Computed values

La2Tc2O9 (P-1) was studied in r²SCAN shifted to the HSE06 gap, where its calculated absorption threshold measured from the band-gap energy equals 0.00 eV, its threshold energy for direct absorption of 10 per micrometer equals 1.11 eV, its α_dir(589 nm) equals 2.0 per μm and its ideal PCE at 0.5 μm absorber thickness (direct transitions only) equals 29.0 %.